Calculated properties

AlPd2 (space group I4/mcm, tetragonal) was studied in HSE12s, where its computed bandgap equals 0.0 eV.
Within HSE, KNaCd2Sb2 (space group P-3m1) is found to have a computed bandgap of 0.6 eV.
Within HSE, CoIrNb2Si2 (space group P-4m2, tetragonal) ((2,2) superlattice) is found to have a computed bandgap of 1.3 eV.
Within HSE, Ti6SnPb (space group P-3) (3 + 3 superlattice) is found to have a computed bandgap of 0.0 eV.
cubic Al3Ti was studied in HSEsol, where its computed bandgap equals 0.0 eV. Experimentally, Al3Ti (phase not stated) has a band gap of 0 eV (metallic, no gap).
AgAlPd2 (space group P4/mmm, tetragonal) was studied in SG4, where its computed bandgap equals 0.0 eV.
Within LDA, Ag2Al3CuMoW (space group P4mm, tetragonal) ((1,1) superlattice) is found to have a computed bandgap of 0.0 eV.
Ge2LaNi (space group Cmcm, orthorhombic) was studied in HSE, where its computed bandgap equals 0.0 eV.
FrKAg2Te2 (space group P-3m1) was studied in HSE, where its computed bandgap equals 1.2 eV.
Within r²SCAN, Co2Ta (space group Cmmm, orthorhombic) is found to have a computed bandgap of 0.0 eV.
Within MS2, BiCsTe2 (space group R3m, rhombohedral) is found to have a computed bandgap of 1.1 eV.
H6MgSr2 (space group P-3m1, trigonal) was studied in GGA-PBEsol, where its computed bandgap equals 2.5 eV.
Within WC, As2CuMgY (space group P3m1, trigonal) is found to have a computed bandgap of 0.2 eV.
tetragonal BaO3Ti (space group P4mm, tetragonal) was studied in DD-PBE0, where its computed bandgap equals 3.3 eV. Measurements on it find a band gap of 3.2 eV (undoped).
Within HSE, hexagonal CdSe is found to have a computed bandgap of 1.6 eV. Experiment gives it a band gap of 1.74 eV (300 K).
Within CAM-B3LYP, TlRbLi2TeSe (space group Pm) (2 + 2 superlattice) is found to have a computed bandgap of 4.5 eV.
Within r²SCAN, ζ-Fe2N-type CW2 is found to have a computed bandgap of 0.0 eV. As measured, CW2 (Pbcn) has a band gap of 0 eV (orthorhombic, metallic, no gap).
Within HISS+SOC, Sc2SeSF2 (space group P4mm) (1 + 1 superlattice) is found to have a computed bandgap of 1.8 eV.
Within HSE, BiNbO4 (space group Cmc21, orthorhombic) is found to have a computed bandgap of 3.7 eV. In experiments on BiNbO4 (phase not stated), the band gap is 2.6 eV.
AlGaMg2Pt2 (space group P-3m1, trigonal) ((2,2) superlattice) was studied in HSE12, where its computed bandgap equals 0.0 eV.
An atomically thin sheet of BrLuO (parallel-stacked bilayer, Br on top of O) was studied in HISS+SOC, where its computed bandgap equals 5.4 eV.
Within HSEsol, PdSeTe (space group P3m1, trigonal) ((1,1) superlattice) is found to have a computed bandgap of 0.0 eV.
LuN2Ta (space group P63/mmc, hexagonal) was studied in TM, where its computed bandgap equals 0.0 eV.
Ge2NiPdPt2 (space group P3m1, trigonal) was studied in vdW-DF-C09, where its computed bandgap equals 0.0 eV.